1. Fe₂CoGe [F-43m, #216], Li_Ge, sublattice concentration 1/8: PBEsol (remark: doubtful) net spin magnetisation per cell 38.69 μB
2. In2Ga5Sb7 [R3m], neutral Ga vacancy (site 4 of 5), 42-atom cell: HISS (remark: doubtful) net spin magnetisation per cell 0.500 μB, maximum site-projected spin moment 0.098 μB
3. SnSSe, As substituting for S in a sheet, 1 in 12: PBEsol net spin magnetisation per cell 1 μB, maximum site-projected spin moment 0.263 μB
4. Mo5S7SeTe2, I substituting for Te (site 2 of 2) in a sheet, 25% I: PBEsol net spin magnetisation per cell 1 μB, maximum site-projected spin moment 0.241 μB